{"compound": "4H-SiC", "space_group": "P63mc", "system": "F on C's site next to P on C's site, 4H polytype, charge +1, spin 1/2, on the quasi-cubic site of C and the quasi-cubic site of C, about C1 symmetry", "method": "HSE06", "net spin on all the C atoms [electrons]": 0.25, "net spin on all the F atoms [electrons]": 0.06, "net spin on all the P atoms [electrons]": 0.02, "net spin on all the Si atoms [electrons]": 0.67}
{"compound": "reaction Ni(CH2CHCH2)(Cp)* → Ni(cyclo[CCHCHCHCH])(CH2CHCH2)* + H* on Al-terminated NiAl(100)", "method": "harmonic transition-state theory on RPBE//rev-vdW-DF2", "log10 of the forward rate constant in s⁻¹ (200 °C)": 2.0, "log10 of the forward rate constant in s⁻¹ (300 °C)": 4.0, "log10 of the forward rate constant in s⁻¹ (400 °C)": 5.4, "log10 of the reaction probability per collision from the gas (300 °C)": 0.0}
{"compound": "a-InGaZnO₄ obtained at a quenching rate of 270 K ps⁻¹", "system": "Zn atom (bonded to 4 O; 3.12 Å from the defect) at interstitial H (charge -1; as a hydroxyl; nearest metals In at 2.4 Å, In at 2.6 Å, Zn at 2.6 Å, Zn at 2.8 Å and Ga at 2.9 Å)", "method": "r2SCAN", "remark": "such values missed their lab check; a learned potential made the glass; it may ionize in a larger cell; metals trap two of the electrons, and in HSE06 such forms are almost never as stable as charge +1; includes a lasting rearrangement of the glass", "quadrupole coupling C_Q of ⁶⁷Zn [MHz]": 23.2, "field-gradient asymmetry η": 0.77}
{"compound": "subsurface interstitial N under the Sc-terminated ScSi(010) surface", "system": "axes c < a < b, 1.7 N atoms/nm², most stable site up to 2.15 Å deep", "method": "r²SCAN+rVV10 on rescaled rev-vdW-DF2 geometries", "remark": "the same calculation in rev-vdW-DF2 missed its lab check on pure metals", "absorption energy (N taken from gaseous NH3 minus 3/2 H2, negative if exothermic) [eV]": 0.44}
{"compound": "amorphous Ga-Zn oxide (Ga:Zn = 5:1)", "system": "hydroxyl's O at interstitial H (charge +1)", "method": "r²SCAN with half a core hole", "remark": "such values missed their lab check; a learned potential made the glass; some sites include a lasting rearrangement of the glass", "onset of the O K-edge absorption (where the cross-section reaches 0.25 Mb, with 1 eV broadening, calibrated to ZnO's measured peak, mean over 33 sites) [eV]": 534.34, "onset of the O K-edge absorption (where the cross-section reaches 0.25 Mb, with 1 eV broadening, calibrated to ZnO's measured peak, lowest of 33 sites) [eV]": 533.44, "onset of the O K-edge absorption (where the cross-section reaches 0.25 Mb, with 1 eV broadening, calibrated to ZnO's measured peak, highest of 33 sites) [eV]": 535.28, "scatter (1σ) of the onset of the O K-edge absorption (over 33 sites) [eV]": 0.42, "onset of the O K-edge absorption (where the cross-section reaches 0.25 Mb, with 1 eV broadening, calibrated to ZnO's measured peak, mean over the 24 sites where it's bonded to 2 Ga) [eV]": 534.44, "onset of the O K-edge absorption (where the cross-section reaches 0.25 Mb, with 1 eV broadening, calibrated to ZnO's measured peak, mean over the 3 sites where it's bonded to 2 Ga and 1 Zn) [eV]": 533.98}
{"compound": "amorphous oxide of In and Ga in the atomic ratio 1:5", "system": "Ga atom (bonded to 5 O; 3.38 Å from the defect) at an O vacancy holding one H (charge -1; as H on metal; the missing O was bonded to 1 In and 2 Ga; nearest metals Ga at 1.4 Å, Ga at 1.6 Å, In at 2.4 Å, Ga at 2.8 Å and Ga at 3.4 Å)", "method": "r2SCAN", "remark": "such values missed their lab check; a learned potential made the glass; metals trap two of the electrons, and in HSE06 such forms are almost never as stable as charge +1", "quadrupole coupling C_Q of ⁷¹Ga [MHz]": -16.6, "field-gradient asymmetry η": 0.36}
{"compound": "Al3Ir", "space_group": "P63/mmc", "system": "free-standing 0.6 nm diameter [2-1-10] nanowire, 8 atoms per repeat, as Al6Ir2", "method": "PBEsol + non-self-consistent spin-orbit coupling on rescaled r²SCAN geometries", "density of states at the Fermi level [states/(eV atom)]": 0.327}
{"compound": "substrate-free (112̄0) slab of 7 cation planes cut from hexagonal La₂O₃ (space group P-3m1)", "system": "bare slab, Miller indices for a 3.9 × 3.9 × 6.1 Å cell", "method": "HSE06 on r²SCAN+rVV10 geometries", "remark": "not checked against measurements", "surface energy (mean of both faces) [J/m²]": 1.0, "energy relative to the bulk hexagonal (P-3m1) phase [meV per cation]": 384.3, "magnitude of the difference between its faces' vacuum levels [eV]": 0.01}
{"compound": "O vacancy close to the Si(001)/Al₂O₃ interface", "system": "1.0 Å into the amorphous Al2O3 from interface 2, the lower (001) face of Si against Al2O3, at a site bonded to 2 Al + 1 Si, Fermi level at the VBM of Si, against O2 molecules", "method": "r2SCAN", "remark": "one site in one model; a nearby site is lower; a lower state of another sort isn't counted; not checked against measurements", "formation energy (charge 0) [eV]": 4.70}
{"compound": "reaction 2 Mo(N(CH3)2)4(g) + (CH3)2NNH2(g) → Mo2N(s) + 11/2 HN(CH3)2(g) + 7/2 CH3NCH2(g)", "method": "r²SCAN+rVV10//rev-vdW-DF2", "remark": "this method missed its lab check, putting depositions too far uphill", "electronic reaction energy [eV]": -0.51, "reaction free energy with each gas at 1 bar (200 °C) [eV]": -5.34, "reaction free energy with each gas at 1 bar (300 °C) [eV]": -6.27, "reaction free energy with each gas at 1 bar (400 °C) [eV]": -7.20}
{"compound": "HCOO on Ir(211) with 1.6 hfac nm⁻² preadsorbed", "system": "1.82 nm² cell, hfac: hexafluoroacetylacetonate", "method": "optB88-vdW//rev-vdW-DF2", "remark": "the same calculation in rev-vdW-DF2 missed its lab check on clean surfaces", "formation energy (against H2O(g), CH4(g) and H2(g)) [eV]": 0.32}
{"compound": "reaction Al(N(CH3)2)3* → Al(N(CH3)2)2* + N(CH3)2* on Al-terminated θ-CuAl2(001) precovered with 2.2 acac per nm²", "system": "1.83 nm² cell, acac: acetylacetonate", "method": "harmonic transition-state theory on rev-vdW-DF2", "remark": "this method missed its lab check on clean surfaces' barriers; the layer has a lower arrangement that the search missed; the surface itself rearranges; the layer rearranges into a higher form than its reference, and a lower one may exist; may be too fast, as any rise to the separated fragments isn't counted", "log10 of the reaction probability per collision from the gas (300 °C, if the layer doesn't block it)": -9.9}